Simulation summary

crystal & space group & case & theory & result \\
\hline
tetragonal Hf$_{2}$Zr$_{2}$O & P4/mmm, tetragonal & - & r2SCAN & atomic volume 18.5 Å³/atom \\
Nb8Fe & Fmmm & - & r2SCAN+rVV10 & ρλ 10.8 10⁻¹⁶ Ω m²; resistivity × electron MFP, best axis 10.2 10⁻¹⁶ Ω m²; ρλ along the worst axis 11.4 10⁻¹⁶ Ω m²; signed spin polarisation of the current (majority +, minority −) 0.00 % \\
orthorhombic Ag$_{2}$CdGeSe$_{4}$ & Pna2$_{1}$, orthorhombic & (100) surface & r2SCAN & ionisation energy 5.73 eV \\
tetragonal ZrNb$_{2}$Pd$_{9}$ & I4/mmm, tetragonal & (118) surface & r2SCAN & surface energy γ 2.00 J/m^2 \\
rhombohedral ScAlCO & R$\bar{3}$m, rhombohedral & temperature: 300, grain: 20 & PBEsol & c-axis lattice thermal conductivity at 300 K (BTE, PBEsol) 14.73 W/m-K \\
orthorhombic Ti$_{3}$Si$_{4}$ & Cmcm, orthorhombic & - & r2SCAN & mean interband contribution to Im ε between 800 and 2500 nm 39.0; volume-normalized absorption cross-section of a small spherical particle in water, averaged over λ = 700–1350 nm 4.8 μm² per μm³; volume-normalized absorption cross-section of a small spherical particle in water, averaged over λ = 400–700 nm 12.4 μm² per μm³ \\
orthorhombic AgCd$_{2}$AlS$_{4}$ & Pmn2$_{1}$, orthorhombic & - & HSE06 & theoretical band gap 2.65 eV \\
orthorhombic CaNb$_{2}$O$_{6}$ (calcium metaniobate) & Cmcm, orthorhombic & - & r2SCAN with the gap of HSE06, with independent particles & maximum principal long-wavelength index of refraction 2.29; effective single-oscillator energy 6.7 eV \\
CsCl-type TiCo & - & (111) surface & r2SCAN & surface energy γ 2.71 J/m^2 \\
orthorhombic Cd$_{4}$Te$_{3}$S & Pmm2, orthorhombic & (010) surface & r2SCAN+rVV10 & surface energy γ 0.39 J/m^2 \\
hexagonal NbMoTe$_{4}$ & P$\bar{6}$m2, hexagonal & - & rev-vdW-DF2 & magnetization M 0.00 μB/atom \\
monoclinic NaCuO$_{2}$ (sodium cuprate(III)) & C2/m, monoclinic & temperature: 300, grain: 20 & r2SCAN+U & phonon thermal conductivity in the c direction at 300 K from the BTE with r2SCAN+U force constants 7.41 W/m-K \\
cubic LaPd$_{3}$Se$_{4}$ & Pm$\bar{3}$n, cubic & - & r2SCAN & line resistivity at 8 nm linewidth and 300 K (square cross-section, r2SCAN with any spin-orbit coupling correction) 107.6 micro-ohm cm; Drude transport lifetime τ$_{tr}$ at T = 300 K 10.81 fs; Ziman resistivity ρ$_{e}$-ph at T = 77 K (r²SCAN plus SOC correction, if any) 15.89 micro-ohm cm; Drude plasma frequency calculated with r2SCAN 2.43 eV; relative increase in electron-phonon resistivity with temperature at 300 K in r²SCAN (spin-orbit correction included, if any) 0.346 % per K; resistivity anisotropy ρ$_{max}$/ρ$_{min}$ (r2SCAN, with any spin-orbit correction) 1.00 \\
tetragonal Ca$_{4}$LaTe$_{5}$ & I4/m, tetragonal & - & r2SCAN & ΔH$_{f}$ -1.87 eV/atom \\
C15 LuFe$_{2}$ & Fd$\bar{3}$m, cubic & j: 1.1, double counting: fixed, bands: r2scan, kelvin: 600 & r2SCAN+DMFT at 600 K with J = 1.1 eV and a fixed double counting & relative change in resistivity for a tenfold reduction in the assumed scattering rate 5 %; electronic thermal conductivity κ$_{e}$ in the paramagnetic state at 600 K from DMFT 11.4 W/m-K \\
tetragonal Zr$_{10}$RhSb$_{5}$ & I422, tetragonal & - & the Boltzmann equation for a metal (on r2SCAN's electron-phonon coupling, with PBEsol's spin-orbit correction) & electron λ$_{mfp}$ (300 K, r2SCAN, any SOC correction applied) 2.6 nm; r2SCAN electron-phonon resistivity at 300 K, SOC-corrected where applicable 127.99 micro-ohm cm; line resistivity at 8 nm linewidth and 300 K (square cross-section, r2SCAN with any spin-orbit coupling correction) 68.0 micro-ohm cm; electron Drude lifetime τ$_{D}$ at T = 300 K from r2SCAN, with spin–orbit correction if any 9.0 fs; maximum-to-minimum directional resistivity ratio 5.37; minimum eigenvalue of the electron-phonon resistivity tensor ρ$_{e}$-ph at 300 K 58.55 micro-ohm cm \\
monoclinic Hg$_{2}$TeO$_{4}$ & C2/c, monoclinic & (010) surface & r2SCAN+rVV10 & surface energy γ 0.38 J/m^2 \\
M'-dysprosium tantalate & - & - & HSE06 & ΔH$_{f}$ -3.40 eV/atom \\
triclinic MnIn$_{2}$F$_{6}$ & P$\bar{1}$, triclinic & - & r2SCAN+U & largest atomic magnetic moment 4.16 μB; spontaneous magnetization 0.00 T; magnetic energy difference ΔE = E$_{other}$ − E$_{FM}$ (lowest-energy other order) -1 meV per magnetic atom \\
orthorhombic K$_{2}$SeS$_{2}$ & Cmc2$_{1}$, orthorhombic & - & a fit to the RPA's screening (on r2SCAN's bands) & inverse range of the dielectric screening 1.19 Å⁻¹ \\
tetragonal CaAu$_{3}$Ge & P4/nmm, tetragonal & - & G0W0@r2SCAN & τ$_{e}$ at 2 eV (G₀W₀) 8.9 fs; λ$_{IMFP}$ of electrons at an energy of 2 eV (G0W0) 6.4 nm; λ$_{IMFP}$ of electrons at an energy of 5 eV (G0W0) 0.9 nm; inelastic lifetime τ of 2 eV holes in the G0W0 approximation 7.8 fs; G0W0 hole inelastic mean free path at 2 eV 4.2 nm \\
SrGaN & P4/nmm & - & r2SCAN & ΔH$_{f}$ -0.72 eV/atom \\
rhombohedral ScInTe$_{3}$ & R3m, rhombohedral & temperature: 300 & Boltzmann equation in r2SCAN+rVV10 & directionally averaged lattice thermal conductivity κ$_{L}$ at 300 K from the r2SCAN phonon BTE 4.14 W/m-K; lowest directional κ$_{L}$ at 300 K (r2SCAN, phonon BTE) 1.28 W/m-K; κ$_{L}$ anisotropy (max/min) at 300 K from the r²SCAN phonon BTE 4.35; r2SCAN BTE mode-averaged phonon linewidth normalized by frequency at 300 K 1.25 %; Wigner coherence term as a fraction of the total lattice thermal conductivity at 300 K (r2SCAN, Boltzmann transport) 1.01 % \\
Sc2SeS2 & Immm & - & AMSET (r2SCAN's bands fitted to HSE06's, with spin-orbit coupling) & hole mobility at 300 K (AMSET) 98 cm²/(V s); peak thermoelectric power factor (PF) for holes calculated with AMSET at 300 K 15.2 μW/(cm K²); thermoelectric power from AMSET for 10¹⁹ holes/cm³ at 300 K 186 μV/K; dimensionless figure of merit at 300 K, optimized over hole concentration, for an assumed phonon thermal conductivity 0.23; AMSET hole mobility along the second-best axis at 300 K 61 cm²/(V s); polar optical phonon scattering rate of holes in the pure crystal at 300 K 41.4 per ps \\